Computed values

Calculations on Nb2Sn3Te10 (C2/m, monoclinic) with r2SCAN+D3(BJ) yield an average first-shell bond length around the Te site of 2.900 Å.

With rVV10, we obtain for C2N2Te4 (P21/c) an average first-shell bond length around the Te site of 2.556 Å.

With rVV10, we obtain for AgH4C2N3Te2 (P2_1/c, monoclinic) an average first-shell bond length around the Te site of 2.105 Å.